H interstitial in a stack of monoclinic HfO$_{2}$(010) between two TiN(001) electrodes, in monoclinic HfO$_{2}$, 4.2 Å from the outermost electrode plane at interface 1, 9.4×10¹³ cm⁻²
functional: HSE06 hybrid DFT
remark: one site in one model; includes another atom's leaving its site; includes a wider rearrangement of the stack; only its sign was checked against measurements
shift of the electron barrier (positive if the effective work function rises): 0.30 eV

N vacancy in TiN(001)/a-Ta$_{2}$O$_{5}$/TiN(001), electrode termination layer at interface 1, bonded to 1 Ta and 5 Ti atoms, sheet density 8.6×10¹³/cm²
functional: r2SCAN meta-GGA
remark: one site in one model; the oxide holds a little charge at the Fermi level; only its sign was checked against measurements
shift of the electron barrier (positive if the effective work function rises): -0.01 eV

interstitial N defect in a metal/orthorhombic Hf$_{0.5}$Zr$_{0.5}$O$_{2}$/metal sandwich with W(001) as both electrodes, d = 1.5 Å from the electrode's outermost plane, interface 1, 7.5×10¹³ cm^-2
functional: r2SCAN meta-GGA
remark: one site in one model; another form of the defect shifts it differently; only its sign was checked against measurements
shift of the electron barrier (positive if the effective work function rises): -0.09 eV

F on O's site in a stack of amorphous HfO2 and amorphous SiO2 between TiN(001) electrodes with 1.7 more O per nm², 2.1 Å from the electrode's outer plane at interface 2 (with the amorphous SiO2), at a site bonded to 1 Si + 1 Ti, 8.6×10¹³ per cm²
functional: LAK
remark: one site in one model; only its sign was checked against measurements
shift of the electron barrier (positive if the effective work function rises): -0.26 eV

Al in place of Hf in a stack of (010) monoclinic HfO$_{2}$ between (110) Mo electrodes, interface 1, 2.9 Å from the electrode's outermost plane, site bonded to 1 Mo and 5 O, 9.4×10¹³ /cm²
functional: r2SCAN meta-GGA
remark: one site in one model; includes another atom's leaving its site; only its sign was checked against measurements
shift of the electron barrier (positive if the effective work function rises): -0.03 eV

Al on Zr's site in a stack of orthorhombic Hf0.5Zr0.5O2 between TiN(111) electrodes, 2.8 Å from the electrode's outer plane at interface 1, at a site bonded to 6 O, 6.3×10¹³ per cm²
functional: LAK
remark: one site in one model; the oxide holds a little charge at the Fermi level; only its sign was checked against measurements
shift of the electron barrier (positive if the effective work function rises): 0.09 eV

Si on Mo's site in a stack of amorphous Al2O3 between Mo(110) electrodes, electrode termination layer at interface 1, bonded to 3 Al and 10 Mo atoms, sheet density 8.9×10¹³/cm²
functional: HSE06 hybrid DFT
remark: one site in one model; includes a wider rearrangement of the stack; only its sign was checked against measurements
shift of the electron barrier (positive if the effective work function rises): -0.46 eV

O_i in an Ru(0001)/a-Al$_{2}$O$_{3}$/Ru(0001) stack, d = 1.4 Å from the electrode's outermost plane, interface 1, 10.5×10¹³ cm^-2
functional: r2SCAN meta-GGA
remark: one site in one model; includes a wider rearrangement of the stack; only its sign was checked against measurements
shift of the electron barrier (positive if the effective work function rises): -0.19 eV